Calculated properties

With rVV10, we obtain for PbZnS2 (lead zinc sulfide) [P3m1] a unit cell dimension a of 3.953 Å, a lattice parameter c of 7.910 Å, a density of 5.223 g/cm³ and an average nearest-neighbor distance of 2.489 Å. With PBE+D3(BJ), we obtain for Ge3SiO8 [Cmmm] a calculated band gap of 2.27 eV. With MACE-MPA-0 (machine-learned potential), we obtain for RuPdNi2Ge4 (ruthenium palladium nickel germanide) [Pm] ((100) in-plane biaxial strain of +0.75%) an E(ε) − E(0) of 0.799 meV atom⁻¹ and a mean in-plane stress σ_∥ (positive = tensile) of 1.138 GPa. With DFT-LDA, we obtain for Ba2AgAuBi2 [P-6m2] (-3% uniaxial strain along [0001], other dimensions held) an average nearest-neighbor distance of 3.050 Å, a shortest center-to-vertex distance in the Ag coordination polyhedron of 2.802 Å and a d_max from Ag to its first coordination shell of 2.802 Å. Calculations on GaAlP2 (gallium aluminum phosphide) [R3m] with PBE+D3(BJ) yield a volume of 20.3 Å³ per atom. Calculations on YOBiS2 [P4/nmm] with PBE+D3(BJ) (remark: doubtful) yield a mean electronic dielectric constant ε_∞ of 13.91 and an orientationally averaged refractive index in the long-wavelength limit of 3.730. With GGA-PBEsol, we obtain for AuInCr4Te8 (gold indium chromium telluride) [F-43m] a formation enthalpy of -0.14 eV atom⁻¹. Calculations on ScPb2SbO6 [P4/mmm] (under an applied pressure of 4 GPa) with r²SCAN yield a calculated band gap of 2.68 eV. With AM05, we obtain for BaPb2S3 (barium lead sulfide) [P-3m1] a CBM effective mass of 0.24 m₀. Calculations on Nb2Mo2Se5S [Pm] ((001) in-plane biaxial strain of +0.8%) with GGA-PBE yield a unit cell dimension a of 6.636 Å, a length of lattice vector b of 3.397 Å, a lattice parameter c of 9.112 Å, a density of 6.756 g/cm³, an average nearest-neighbor distance of 2.536 Å and a shortest center-to-vertex distance in the Se coordination polyhedron of 2.454 Å. Calculations on PbSi5 [P2/m] with GGA-PBEsol yield a calculated band gap of 0.00 eV. With GGA-PBEsol, we obtain for intermetallic YBi [Fm-3m] (lattice fixed to that of YSb) a density of states within about 0.2 eV of the Fermi energy of 0.152 states/eV per atom and a Fermi-surface average of v_F of 7.907 10⁵ m/s. Experimentally, unstrained PbSe (NaCl type, Fm-3m) has a zone-centre TO phonon of 44 cm⁻¹ (77 K). With r²SCAN, we obtain for clausthalite (PbSe) ((001) in-plane biaxial strain of -1%) (remark: without LO-TO splitting) a highest-frequency Γ mode without LO–TO splitting of 47 1/cm. Calculations on SnSiO4 [Cmmm] (-0.5% biaxial strain in the (001) plane) with DFT-LDA yield an E(ε) − E(0) of 0.683 meV atom⁻¹ and a mean in-plane stress σ_∥ (positive = tensile) of -2.285 GPa. Calculations on intermetallic TiCoGa5 [P4/mmm] (under uniaxial strain of +2% in the [001] direction) with GGA-PBE yield a unit cell dimension a of 4.054 Å, a lattice parameter c of 6.634 Å, a density of 6.935 g/cm³, an average nearest-neighbor distance of 2.546 Å, a shortest center-to-vertex distance in the Ga coordination polyhedron of 2.432 Å and a d_max from Ga to its first coordination shell of 2.867 Å. Calculations on Cd2SnZnO4 (cadmium tin zinc oxide) [Pmm2] (under uniaxial strain of -1% in the [001] direction) with PBE+D3(BJ) yield a d_max from Cd to its first coordination shell of 2.234 Å. Calculations on HfZrO4 (hafnium zirconium oxide) [Pmmn] (under uniaxial strain of +0.8% in the [100] direction) with GGA-PBEsol yield a d_max from Zr to its first coordination shell of 2.080 Å and a mean ε_trans of -0.265 %. Calculations on Mg3In2GeO8 [Cm] (on the lattice of Cd3In2GeO8) with HSE06@PBE yield a calculated minimum direct band gap of 2.742 eV. Calculations on W3Ti4MoSi8 (tungsten titanium molybdenum silicide) [Pm] ((010) in-plane biaxial strain of -0.8%) with r²SCAN yield a density of states within about 0.4 eV of the Fermi energy of 0.571 states/eV per atom, an E(ε) − E(0) of 1.736 meV atom⁻¹ and a mean in-plane stress σ_∥ (positive = tensile) of -2.612 GPa. With GLLB-SC, we obtain for CO2 [Fd-3m] a calculated band gap of 7.11 eV. Calculations on Pb2SrTi3O9 (lead strontium titanium oxide) [Cmmm] (under an applied pressure of 4 GPa) with GGA-PBE yield a volume of 12.1 Å³ per atom. Experiment gives MnRuAs (Fe2P type, P-62m) at ambient pressure a saturation moment per atom of 1.3 μB. With DFT-LDA, we obtain for MnRuAs (manganese ruthenium arsenide) [P-62m] (under an applied pressure of 1.5 GPa) a magnetization M of 1.24 μB per atom. With PBE+U, we obtain for Mn4GaAlO7 [P63/mmc] a formation enthalpy of -2.17 eV atom⁻¹. With GGA-PBE, we obtain for TaSi3C2Ge2 [P3m1] a density of states within about 0.2 eV of the Fermi energy of 0.216 states/eV per atom.